When Fe<sub>4</sub>CoAl<sub>2</sub> (R-3m) (under 6 GPa) is calculated with EAM (force field), the volume per atom is 12.0 A^3/atom.
We ran r²SCAN+D3(BJ) on Ta<sub>2</sub>SnS<sub>4</sub>Te<sub>2</sub> (P3m1) and found that its volume per atom is 22.8 A^3/atom.